| Crystal | Symmetry | System | Method | Remark | Result |
|---|---|---|---|---|---|
| substitutional Ir on the Si site 4.5 Å below the Mo/Si-terminated (110) surface of tetragonal MoSi₂ | - | - | BEEF-vdW on rescaled rev-vdW-DF2 geometries | the same calculation in rev-vdW-DF2 missed its lab check on pure metals | Ir-for-Si substitution energy vs. solid iridium and silicon 2.84 eV |
| elementary step Al(CH₃)₃* → Al(CH₃)₂* + CH₃* on IrAl(110) (Al/Ir termination) precovered with 2.9 PF₃ per nm² | - | slab area 1.02 × 10⁻¹⁴ cm² per cell | rev-vdW-DF2 | this method missed its lab check on clean surfaces' barriers; a bond is so stretched that an adsorbate may be little more than its pieces; an adsorbed state may be short-lived; no saddle, as the path falls straight to the products | proposed-path barrier height above the adsorbed initial state 0.11 eV |
| bare In0.5Ga0.5As(110) | - | O atom (bonded to Ru, and to Ga and In of the surface) of intact adsorbed RuO4, coverage 0.69 per nm² | r²SCAN ΔSCF on r²SCAN+rVV10 geometries | not checked against measurements; the alloy is an ordered stand-in; a bond of the surface opens; less sure, as electrons probably drifted into a level that the hole pulls down | O 1s XPS chemical shift referenced to the O atom bonded to Ru in the free RuO₄ molecule -4.12 eV; final-state contribution to the O 1s core-level shift relative to O bonded to Ru in gas-phase RuO₄ -2.33 eV |
| bare hexagonal La2O3(0001) | - | etch step CH3F(g) → CH3 (on 1 O) + F (on 3 La), with the surface's La-O formed (CH3F breaking its C-F bond), 1.20 nm² cell | RPBE//r²SCAN+rVV10 | not checked against measurements | adsorption energy E_ads before reaction (negative = exothermic) 0.01 eV; energy of the product state with respect to the non-interacting reactants -0.82 eV |
| monoclinic HfO2 | P21/c | N on O's site next to a vacancy of O, on the O site with 3 Hf neighbours at a mean 2.08 Å and the O site with 3 Hf neighbours at a mean 2.08 Å, net spin 1 μB at charge +2 and 0 μB at charge +1, in a metastable form at charge +1 | HSE06 + one-dimensional multiphonon theory | one charge is never the lowest (negative U); the host also self-traps holes; such values missed their lab check badly, and real capture can be far faster | σ_p(T = 300 K) for direct multiphonon capture of a hole at a defect of charge +1 1.9e-18 cm²; σ_p(T = 150 K) for direct multiphonon capture of a hole at a defect of charge +1 1.3e-19 cm²; σ_p(T = 450 K) for direct multiphonon capture of a hole at a defect of charge +1 7.8e-18 cm²; C_p (300 K, direct multiphonon capture, defect charge q = +1 before capture) 1.2e-11 cm³/s; activation energy of the hole capture cross section near 300 K for charge state +1 0.10 eV |
| rock salt GaN with Be on 8.33% of the cation sites and Ti on 8.33% of the cation sites | - | stress-free, one quasi-random Ga40Be4Ti4N48 cell | r2SCAN | not checked against measurements | a-axis length 4.219 Å |
| GeSe in the amorphous state | - | reaction Ge-Se + NH3 → Ge-NH2 + H-Se of one molecule with one Ge-Se bond, one site chosen for a low TS energy: bond length 2.43 Å, Ge under attack bound to 2 Se and 2 Ge, departing Se bound to 2 Ge, ∠Ge–Se–Ge = 94° | r²SCAN on r²SCAN+rVV10 geometries | not checked against measurements; a learned potential made the glass | insertion energy of the intact molecule from the gas phase to a site beside the bond in the empty glass -0.10 eV |
| otherwise H-covered Ge(110) | - | reaction GeH3* + H* → GeH2* + H2(g) (elimination from an adsorbed fragment; the group's H leaves with the other site's H) at two bonded surface atoms (Ge-GeH3 and Ge-H), 1.36 nm² cell | HSE06-D3(BJ)//r²SCAN+rVV10 with a ωB97M-V cluster correction | not checked against measurements; other bonds change too | ΔE to the non-interacting products (reaction energy) 1.90 eV; energy of reaction to the adsorbed products (desorption not included) 1.84 eV; product desorption energy 0.07 eV |
| β-Si₃N₄(0001) carrying 6.0 F nm⁻² and 6.0 NH nm⁻² | - | C atom (bonded to 3 H and C; 2.6 Å above the adsorbate-free surface's top heavy atom; one of 2 alike) of intact adsorbed AlEt3, adsorbate coverage of 0.67 per nm² | r²SCAN on r²SCAN+rVV10 geometries | at best metastable, as a reacted form is lower | C Bader charge (ground state) 0.04 e; final-state Bader charge of C, including the core-hole charge -1.06 e; core-hole-induced increase in the adsorbate's Bader electron count (overestimates CT) 0.05 |
| O/c-TaN(100) (cubic phase) with 10.4 O atoms nm⁻² adsorbed on the originally clean surface | - | reaction H2O(g) → O(surface) + H2(g), periodic surface cell, 0.77 nm² in area | RPBE//r²SCAN+rVV10 | not checked against measurements; a lower structure may exist; a rebuilt layer, which a real surface needn't reach; r2SCAN+rVV10's magnetism here may be an artefact; the slab may be too thin; the starting surface has a lower form | mean energy change of the reaction on going from zero to this coverage -1.61 eV |
| rhombohedral LAO | - | vacancy–F defect pair (V(La)–F(O)), charge-state-specific ground-state geometry | DD-r²SCAN | rough, as the host's stress is far from linear; the supercell may bias an open shell's anisotropy; not checked against measurements | P_min (q = -1, E_F at VBM), lowest principal value of the elastic dipole tensor P_ij (P > 0 for expansion) -3.2 eV; intermediate principal value of the elastic dipole tensor (positive = expansive) for charge state -1, Fermi level at the VBM 0.2 eV; largest eigenvalue of the defect force-dipole tensor at charge -1, with the Fermi level at the valence band edge (positive when the defect expands the lattice) 2.6 eV |
| interstitial nitrogen impurity just beneath the (100) face of molybdenum | - | 1.3 N atoms/nm², lowest-energy site 2.15–4.3 Å below the surface | r²SCAN+rVV10 on rescaled rev-vdW-DF2 geometries | the same calculation in rev-vdW-DF2 missed its lab check on pure metals; reference state: run without spin, though it may be magnetic | E − E(N on surface) 2.61 eV |